First-principles data

Compound, Space group, System, Functional, Remark, Result, measured
SnMoS₄, #187, "tantalum substituting for molybdenum, sublattice concentration 1/4", PBE+D3(BJ), -, ΔE_sub -1.14 eV, -
ordered MoS₀.₅Se₀.₂₅Te₁.₂₅, #6, -, PBE0@PBE, -, calculated widest gap in the density of states around EF 1.611 eV; calculated energy gap between occupied and unoccupied states 1.611 eV, -
ordered Mg₀.₅Zn₀.₅O(112̄0) surface, #156, 9.9 Å thick film, WC, doubtful: it includes the strain energy of another functional's geometry, surface formation energy 1.37 J m⁻², -
ordered Al₀.₄Ga₀.₆P(100) surface, #119, 3.9 Å thick film, DFT-LDA, doubtful: it includes the strain energy of another functional's geometry, surface formation energy 0.83 J m⁻², -
α-PbO, #129, "2D sheet, 2 ML", DFT-LDA, -, E_vac − E_VBM 4.66 eV, -
GaAl3O6, R3, "Sn substituting for Ga, 1 in 4", DFT (PBE), -, total spin magnetic moment of the cell 1 μ_B; highest spin moment of any atom 0.735 μ_B, -
orthorhombic tridymite (SiO2), C2221, "(110) surface, 8.7 Å film", DFT-LDA, -, E_vac − E_VBM 8.57 eV, SiO2 (amorphous): ionisation energy 9.4 eV
MgZnSnO4, Pmc21, -, LDA (VWN), -, calculated band gap Eg 1.65 eV, -
ordered SnS₀.₅Se₀.₅(100) surface, #31, 4.1 Å thick film, r2SCAN meta-GGA, -, calculated minimum vertical band gap 1.265 eV, -
MoCoSi(110) surface, #216, 3.9 Å thick film, DFT (PBEsol), -, average nearest-neighbor distance ⟨dNN⟩ 2.250 angstrom; geometric slab thickness excluding atomic radii 2.024 angstrom; minimum atomic pair distance r_min 2.211 angstrom, -
Bi₄Sb₂Te₉, #12, "2D sheet, number of layers: 1", PET-MAD-S 1.6+D3(BJ) (machine-learned potential), -, formation energy -0.18 eV/atom, -
w-InN(101̄0) surface, -, 12.3 Å thick film, DFT (PBEsol), -, E_vac − E_VBM 5.18 eV, -